DFT results

According to WC, HfZrC2 [R-3m] (+0.8% biaxial strain in the (11-20) plane) has an average DOS within approximately ±0.2 eV of the Fermi level of 0.151 states/eV per atom and a mean magnitude of the group velocity on the Fermi surface of 5.915 10⁵ m/s.
According to LDA, orthorhombic ruthenium diboride [No. 59] (biaxial ε_∥ = +1.6%, (001) plane) has an average DOS within approximately ±0.2 eV of the Fermi level of 0.218 states/eV per atom.